DFT results

Crystal; Symmetry; Theory; Result
hexagonal Sn2WS2; P-6m2; vdW-DF-cx; formation energy from the elements -0.5 eV/atom
tetragonal stannic oxide (SnO2); P42/mcm; r2SCAN+rVV10; magnetic moment 0.0 μB per atom
orthorhombic Ca2OBr2; Pnma; r²SCAN; compression modulus 33 GPa
Ca4AuTe3; Pm-3m; r²SCAN; "shear modulus of elasticity 12 GPa; elastic modulus 34 GPa"